Calculated properties

harmonic transition-state theory on optB88-vdW//rev-vdW-DF2 run on MoO2Br2* + H* -> MoO2Br* + HBr* step on the Si-terminated tetragonal MoSi2(112) slab (remark: the same calculation in rev-vdW-DF2 missed its lab check on barriers) finished: log10 of the forward rate coefficient in s⁻¹ per surface site at 200 °C, for unit coverages of the reactants = 0.6, log10 of the forward rate coefficient in s⁻¹ per surface site at 300 °C, for unit coverages of the reactants = 2.9, log10 of the forward rate coefficient in s⁻¹ per surface site at 400 °C, for unit coverages of the reactants = 4.5
harmonic transition-state theory on rev-vdW-DF2 run on surface reaction MoO2Cl2(ads) + B(ads) → MoO2Cl(ads) + BCl(ads) on Mo(111) (remark: this method missed its lab check on barriers; the barrier may be too low, as DFT didn't follow the whole path) finished: log10 of the forward rate coefficient in s⁻¹ per surface site at 200 °C, for unit coverages of the reactants = 4.2, log10 of the forward rate coefficient in s⁻¹ per surface site at 300 °C, for unit coverages of the reactants = 5.7, log10 of the forward rate coefficient in s⁻¹ per surface site at 400 °C, for unit coverages of the reactants = 6.8, log10 of the backward rate constant in site⁻¹ s⁻¹ at 300 °C and unit coverages = 7.1
harmonic transition-state theory on RPBE//rev-vdW-DF2 run on formation of cyclo[C(CH2CH3)CH2CH2CH2CH]* and H* from cyclo[C(CH2CH3)CH2CH2CH2CH2]* on the Rh(211) facet finished: log10 k_fwd (s⁻¹) at 200 °C = 12.9, log10 k_fwd (s⁻¹) at 300 °C = 12.9, log10 k_fwd (s⁻¹) at 400 °C = 13.0, log10 of the backward rate constant in site⁻¹ s⁻¹ at 300 °C and unit coverages = 6.6
harmonic transition-state theory on optB88-vdW//rev-vdW-DF2 run on the reaction (CH3)3CN* → CH3C(CH2)(CH3)N* + H* on N-terminated ε-TaN(10-11) (remark: the same calculation in rev-vdW-DF2 missed its lab check on barriers) finished: log10 k_fwd (s⁻¹) at 200 °C = 0.6, log10 k_fwd (s⁻¹) at 300 °C = 2.6, log10 k_fwd (s⁻¹) at 400 °C = 4.0, log10 of the backward rate constant in site⁻¹ s⁻¹ at 300 °C and unit coverages = -1.6